{"formula": "MgAgSn", "sg": "#216", "xc": "r²SCAN", "shear modulus G [GPa]": 25, "E [GPa]": 66}